Simulation summary

Calculations on ordered Sr0.5Ca0.5CO3 (P21/c, monoclinic) with r2SCAN yield a formation energy from the elements of -2.42 eV per atom.
With r2SCAN, we obtain for cubic perovskite MoNaO$_3$ a theoretical band gap E$_g$ of 0.00 eV.
With r2SCAN+U, we obtain for ThCeBr$_7$ (R3m) a density ρ of 5.22 g/cm³ and a signed distance to the hull of all other phases (positive above) of 85 meV per atom.
Calculations on ordered Zr$_{0.5}$Ti$_{0.5}$N (R$\bar{3}$m) with derived from r2SCAN and from the RPA on formation and cohesion (on PBE's orbitals) yield a RPA correction to the formation energy of 0.14 eV per atom.
Calculations on PbAgI$_3$ (R$\bar{3}$) with r2SCAN+rVV10 yield a rigidity modulus of 5 GPa and a modulus of elasticity of 15 GPa.
With HSE06, we obtain for PdMnF$_5$ (P$\bar{1}$) a theoretical band gap E$_g$ of 2.84 eV.
With r2SCAN, we obtain for ordered Ba0.5Ca0.5Ga2O4 (Imm2, orthorhombic) a formation energy from the elements of -2.47 eV per atom.
With r2SCAN+rVV10, we obtain for Li2Sn3O7 (C2/m) a theoretical band gap E$_g$ of 3.01 eV.